Simulation summary

| crystal | space group | case | method | remark | surface formation energy [J m⁻²] |
|---|---|---|---|---|---|
| TiNb(1 1 0) | Pm3̄m, No. 221 | - | DFT (r2SCAN) | - | 2.02 |
| AcPt₂Ge₂(1 1 2) | I4/mmm, No. 139 | - | DFT (r2SCAN) | - | 1.06 |
| AcRhAlSi2 | I4mm | (100) surface | DFT (r2SCAN) | - | 1.17 |
| PrBS₃(1 0 0) | Pna2₁, No. 33 | - | DFT (r2SCAN) | - | 0.41 |
| Ti3As2S6 | R-3m | (0001) surface, another cut | r²SCAN+rVV10 | - | 0.19 |
| CaCuAs(101̄2) | P6₃/mmc, No. 194 | - | DFT (r2SCAN) | - | 0.92 |
| C16 Zr2Ni | I4/mcm | (211) surface, no spin | DFT (r2SCAN) | - | 1.86 |
| Be₄P₆N₁₂Te(3 2 1) | I4̄3m, No. 217 | - | DFT (r2SCAN) | may be polar | 2.03 |